Computed values

Task: estimate the MACE-MPA-0 (machine-learned potential) result for a bismuth-on-tin substitution (next to 6 S) in rhombohedral ordered SnS1.75Te0.25 [R3m] (1 in 8).
Answer: substitution energy 0.56 eV

Q: What does PBE give for a lanthanum-on-zirconium substitution in hexagonal ZrSiC2 [P63mc] (1 in 8) (remark: doubtful: it includes the strain energy of another functional's geometry)?
A: The substitution energy is 2.85 eV.

Q: What does PET-OMat-S (machine-learned potential) give for Ni substituting for Ag in LiAg2 [P-3m1] (1 in 18)?
A: The substitution energy is 0.74 eV.

Q: What does r²SCAN+D3(BJ) give for Si substituting for N (site 2 of 6) in Ga7AlN8 [Cm] (1 in 24) (remark: doubtful: it includes the strain energy of another functional's geometry)?
A: The substitution energy is 6.18 eV.

Task: estimate the LDA result for a fluorine-on-oxygen substitution in rhombohedral ordered Mg0.5Zn0.5O [R-3m] (1 in 14) (remark: doubtful: it includes the strain energy of another functional's geometry).
Answer: substitution energy 1.47 eV

Q: What does LDA give for a nitrogen-on-carbon substitution (site 4 of 4) in trigonal VSi3C4 [P3m1] (1 in 16) (remark: doubtful: it includes the strain energy of another functional's geometry)?
A: The substitution energy is -2.23 eV.

Task: estimate the PBEsol result for an antimony-on-tin substitution in orthorhombic SnGeSi2O8 [Immm] (1 in 4).
Answer: substitution energy 2.41 eV

Q: What does vdW-DF-cx give for a gold-on-zinc substitution (site 1 of 2) in rhombohedral CdZn2In2O6 [R3m] (1 in 8) (remark: doubtful: it includes the strain energy of another functional's geometry)?
A: The substitution energy is 4.41 eV.